First-principles data

* tetragonal Y₂ScInN₄ [P4/mmm], +3% isotropic strain within the (001) plane: vdW-DF3-opt1 E(ε) − E(0) 24.27 meV atom⁻¹, mean in-plane stress σ∥ (positive = tensile) 9.228 GPa
* Ba2NF [R-3m], at 8 GPa: r2SCAN+D4 (remark: doubtful) average high-frequency dielectric constant 5.159, orientationally averaged refractive index in the long-wavelength limit 2.271
* LaPd4Zn [Cmmm], -4.5% biaxial strain in the (100) plane: DFT-PBEsol (remark: without LO-TO splitting) top zone-centre optical mode 285 cm^-1
* hexagonal MgNiP [P6̄m2]: TM formation enthalpy -0.5 eV/atom